First-principles data

1. 4H-silicon carbide, Zn interstitial defect, 4H polytype, neutral, 1e20 defects/cm³, averaged over directions: PBEsol (partly with r2SCAN force constants) + T-matrix and Boltzmann transport (remark: the same calculation in r2SCAN missed its lab check; from a small supercell, whose images affect the defect strongly) decrease in the lattice contribution to the thermal conductivity at 300 K 66 %, defect contribution to the thermal resistivity at 300 K 4.5 m K/kW